Simulation summary

[DFT-r2SCAN] Ge3Si5C6 (space group P1), N substituting for C (site 6 of 6), 1 in 12 (remark: doubtful): substitution energy = -0.03 eV
[DFT-r2SCAN] Sc6As4TeS (space group C2/m): bulk modulus = 88 GPa
[PBE0] Mg2Zn4GeO8 (space group I4/mmm, tetragonal) (remark: doubtful: it includes the strain energy of another functional's geometry): energy of mixing from Mg6GeO8 and Zn6GeO8 in the Fm-3m structure = -2.408 meV/atom
[DFT-PBEsol] LaCrSe3 (space group Pnma), (010) surface, 3.9 Å film: theoretical band gap = 0.00 eV
[DFT-PBEsol] La2Sc2Ge2N (space group I4/mmm), (100) surface, 6.5 Å film: surface energy = 1.47 J/m2
[r2SCAN+D4] K4CdBi2 (space group R-3m), neutral Cd vacancy, 28-atom cell: net spin moment of the cell = 0.000 μB, largest spin moment on one atom = 0.000 μB
[DFT-PBEsol] MgGa6Al (space group P4/mmm): density of states within about 0.4 eV of the Fermi level = 0.376 states/eV per atom
[DFT-HSE06] Ba2Ag4BiAs3 (space group P-4m2), neutral As vacancy (4-fold site), 30-atom cell: density of states within about 0.4 eV of the Fermi level = 0.222 states/eV per atom
[DFT (LDA)] zinc-blende AlN, Au substituting for Al, site fraction 1/16: theoretical widest gap near the Fermi level = 2.636 eV, theoretical gap between filled and empty levels = 0.000 eV; vs experiment: undoped AlN (zincblende, F-43m): band gap = 5.34 eV
[DFT-HSE06] K2Pt (space group Fm-3m, cubic), (311) slab, 11.3 Å thick: theoretical band gap = 1.38 eV
[DFT-r2SCAN] Ta5VSn2 (space group P-4m2, tetragonal), In substituting for Sn, site fraction 1/8: lattice constant a = 5.265 Å, lattice constant c = 5.205 Å, mean distance from the doped site to its 12 nearest neighbours = 2.943 Å, change in volume per atom = 0.068 %
[MS1] magnetite (Fe3O4), Si substituting for O, x_Si = 6.25%: density of states within about 0.4 eV of the Fermi level = 0.388 states/eV per atom, spin polarisation near the Fermi level = -75.13 %, net spin moment of the cell = 44.05 μB, largest spin moment on one atom = 4.045 μB
[TASK] CdSn3Te4 (space group P4/mmm, tetragonal), (110) slab, 9.3 Å thick: electron affinity = 3.66 eV
[mBEEF] NaFeSO4F (space group P-1, triclinic), H substituting for O (site 4 of 4), site fraction 1/16: net spin moment of the cell = 1 μB, largest spin moment on one atom = 3.690 μB
[DFT-HSE06] Fe4Ge (space group I4/m), (110) surface, 8.7 Å film (remark: doubtful: it includes the strain energy of another functional's geometry): surface energy = 2.39 J/m2
[r2SCAN+SOC] Mg3La4Ge (space group P4/mmm, tetragonal), (110) slab, 8.3 Å thick (remark: doubtful: it includes the strain energy of another functional's geometry): surface energy = 0.82 J/m2
[DFT-HSE06] Ta2Nb2CN3 (space group Cm, monoclinic) (remark: doubtful: it includes the strain energy of another functional's geometry): energy of formation = -1.13 eV/atom
[DFT-PBEsol] Sc4IrNiCu2 (space group R-3m, rhombohedral), Fe substituting for Ni, site fraction 1/4: density of states within about 0.4 eV of the Fermi level = 0.679 states/eV per atom
[PET-OMat-S (machine-learned potential)] Fe5Co4Ge (space group C2/m, monoclinic), (100) slab, 23.0 Å thick: surface energy = 2.74 J/m2
[DFT-HSE06] In2Al2BAs5 (space group R3m, rhombohedral), Pb substituting for In (site 2 of 2), site fraction 1/8: theoretical gap between filled and empty levels = 0.000 eV
[HSEsol+SOC] Ni3Cu2Ga (space group Cmmm): density of states within about 0.2 eV of the Fermi level = 0.357 states/eV per atom
[r2SCAN+D3(BJ)] Ti4AlSiN2 (space group P-6m2), (11-20) surface, 7.4 Å film: surface energy = 2.72 J/m2
[rVV10] NbAu (space group Cmme, orthorhombic), (100) slab, 7.2 Å thick (remark: doubtful: it includes the strain energy of another functional's geometry): surface energy = 1.82 J/m2
[DFT-HSE06] MgCdZnO3 (space group P63mc, hexagonal), neutral Zn-on-Mg antisite defect, 48 atoms/cell: theoretical widest gap near the Fermi level = 2.037 eV, theoretical gap between filled and empty levels = 2.037 eV
[HLE16] beta-cristobalite SiO2 (space group I-42d), Zn substituting for Si, 1 in 8: net spin moment of the cell = 2 μB, largest spin moment on one atom = 0.421 μB
[DFT-HSE06] PtAgCu2 (space group I4/mmm, tetragonal), (100) slab, 8.0 Å thick: work function = 4.69 eV
[DFT-r2SCAN] Ti3AlIr4Co16 (space group P-43m, cubic) (remark: doubtful): theoretical band gap = 0.00 eV
[DFT-r2SCAN] MgNi2H3 (space group Cmce), (110) surface, 9.9 Å film: density of states within about 0.2 eV of the Fermi level = 0.248 states/eV per atom
[DFT (LDA)] Ta2WCN2 (space group P1), neutral Ta vacancy (6-fold site), 36-atom cell: density of states within about 0.4 eV of the Fermi level = 0.210 states/eV per atom
[DFT-r2SCAN] K2Ca2PAs (space group P4mm, tetragonal), Si substituting for As, site fraction 1/4 (remark: doubtful): largest spin moment on one atom = 0.458 μB
[PET-OMAD-S (machine-learned potential)] Sr3In8Sn3 (space group C2/m, monoclinic), neutral Sn-site vacancy (10-fold site), 28-atom supercell, referenced to the pure elements: defect formation energy = 0.17 eV
[r2SCAN+D3(BJ)] Ga4Te2SeS, neutral Ga-site vacancy (site 6 of 8) in a sheet, 32-atom supercell, referenced to the pure elements (remark: doubtful: it includes the strain energy of another functional's geometry): defect formation energy = 2.24 eV